Computed values

Within rev-vdW-DF2//r²SCAN+rVV10, GaMe3 adsorbed on bare Ge(100), with buckled dimers (p(2×2)) (coverage 0.78 per nm², intact) (remark: the same calculation in r2SCAN+rVV10 missed its lab check; distant slab atoms move, so it may depend on the cell's size; at best metastable, as a reacted form is lower in r2SCAN+rVV10) is found to have a binding energy to the surface (negative if bound) of -0.47 eV.
HBr adsorbed at the a-Al2O3 surface with an F density of 7.2 per nm² (coverage 0.90 per nm², intact) was studied in r²SCAN+rVV10 (remark: not checked against measurements; one small patch, and a learned potential made the glass; the surface is metastable, as it has a lower form; a bond of the surface opens), where its binding energy to the surface (negative if bound) equals -0.64 eV.
Within r²SCAN+rVV10, AlCl3 adsorbate on the (101) surface of α-cristobalite SiO2 with a single silanol coverage of 4.9 per nm² (coverage 0.61 per nm², intact) (remark: this method missed its lab check; counts from the monomer, though the vapour can be largely dimers) is found to have a binding energy to the surface (negative if bound) of -1.72 eV.
Within HSE06-D3//r²SCAN+rVV10, F2 on clean amorphous InGaZnO4 (coverage 0.86 per nm², intact) (remark: not checked against measurements; one small patch, and a learned potential made the glass; at best metastable, as a reacted form is lower in r2SCAN+rVV10) is found to have a binding energy to the surface (negative if bound) of -0.05 eV.
NO bound to hydroxylated monoclinic ZrO2(-111), areal density of bridging OH 4.5/nm² (coverage 0.75 per nm², intact) was studied in RPBE-D3//r²SCAN+rVV10 (remark: not checked against measurements), where its binding energy to the surface (negative if bound) equals -0.33 eV.
Within RPBE-D3//r²SCAN+rVV10, InEt3 adsorbed on bare wurtzite ZnO(10-10) (coverage 0.75 per nm², intact) (remark: not checked against measurements; partly dissociated, with a bond stretched by over 18%; at best metastable, as a reacted form is lower in r2SCAN+rVV10) is found to have a binding energy to the surface (negative if bound) of -2.21 eV.
the Si-terminated MoSi2(10-11) slab (hexagonal bulk structure) with SiF2 adsorbed was studied in rev-vdW-DF2 (remark: this method missed its lab check), where its ΔE_ads (negative for stable adsorption) equals -2.14 eV and its E_f [HF(g)/SiH4(g)/H2(g) reference] equals -3.24 eV.
Within HSE06-D3//r²SCAN+rVV10, SiH2(NMe2)2 adsorbed on β-Si3N4(0001) with 6.0 NH2 and 6.0 NH per nm² (coverage 0.67 per nm², intact) (remark: not checked against measurements) is found to have a binding energy to the surface (negative if bound) of -0.59 eV.
Within optB88-vdW//rev-vdW-DF2, SiH4(ads) on the mixed Sc–Si termination of ScSi(010) (unit cell edges c < a < b) (remark: the same calculation in rev-vdW-DF2 missed its lab check) is found to have a ΔE_ads (negative for stable adsorption) of -1.11 eV.
Within rev-vdW-DF2//r²SCAN+rVV10, SiPh(OMe)3 adsorbed on bare α-MoO3(010) (coverage 0.77 per nm², intact) (remark: not checked against measurements) is found to have a binding energy to the surface (negative if bound) of -0.49 eV.
HN(CH3)2 adsorbed on Si-terminated tetragonal WSi2(112) was studied in RPBE//rev-vdW-DF2 (remark: the same calculation in rev-vdW-DF2 missed its lab check), where its ΔE_ads (negative for stable adsorption) equals -0.70 eV and its E_f [CH4(g)/NH3(g)/H2(g) reference] equals 1.49 eV.
Within r²SCAN+rVV10, CF2 on hydroxylated anatase TiO2(001) with 4.7 terminal OH per nm² (coverage 0.78 per nm², intact) (remark: not checked against measurements; the gap nearly closes, so it's sensitive to the cell and method; the real surface's reconstruction is left out; a bond of the surface opens) is found to have a binding energy to the surface (negative if bound) of -1.55 eV.